Simulation summary

- trigonal Lu2O2Se (lutetium oxyselenide) (P-3m1): PBEsol calculated band gap 1.96 eV
- tetragonal BeZn2CdTe4 (P-42m): LDA (VWN) calculated band gap 1.16 eV